crystal, space group, functional, v_t (polycrystal) [km s⁻¹], Θ_D (elastic) [K]
ScFeRuCP, Cmc21, PET-OMat-S (machine-learned potential), 3.423, 488.1
Li4Ga4S4TeSe3, P1, PET-OMat-S (machine-learned potential), 2.343, 273.4
Y3AuZn2AlGa2, Amm2, MACE-MPA-0 (machine-learned potential), 2.488, 300.8
Ba2Pb2TaNb3O12, I4mm, MACE-MPA-0 (machine-learned potential), 2.718, 376.0